Computed values

At the HISS level, C_O close to the interface of the a-SiO2/a-InGaZnO4 heterostructure, model no. 2 (d_int = 6.6 Å (in a-InGaZnO4, from interface #1)) (remark: one site in one model; the glass itself may hold the carrier; includes a wider rearrangement of the stack; an unsure charge correction; the same calculation in HSE06 missed its lab check) shows a Fermi level above the amorphous InGaZnO4 VBM at which charge states +6 and +4 have equal formation energy of 3.23 eV.